First-principles data

TaSbO5 (C2/c) / r2SCAN meta-GGA / rms displacement of Ta along the a axis at 298 K: 0.051 Å / b-axis RMS displacement of Ta at 298 K: 0.063 Å / root-mean-square displacement of tantalum along the c axis at 298 K: 0.075 Å / rms displacement of Sb along the a axis at 298 K: 0.045 Å / b-axis RMS displacement of Sb at 298 K: 0.052 Å / root-mean-square displacement of antimony along the c axis at 298 K: 0.050 Å
CuAuF5 (C2/c) / r2SCAN+rVV10 / specific heat c_v at 298 K: 0.408 J g⁻¹ K⁻¹